Compound & Symmetry & Theory & Calculated bandgap energy [eV] \\
\hline
Ga1 O3 Sc1 & Cm & LAK & 3.74 \\